DFT results

Formula & Space group & Method & Remark & ΔH_f [eV/atom] \\
\hline
BaSrRu2Ir2O12 & C2 & r²SCAN & doubtful & -1.54 \\
CdHgS2 & P3m1 & LDA & doubtful: it includes the strain energy of another functional's geometry & -0.47 \\
KRuO3 & R-3m & AM05 & doubtful: it includes the strain energy of another functional's geometry & -1.31 \\
Mo4As3P & Pm & MACE-MPA-0 (machine-learned potential) & - & -0.34 \\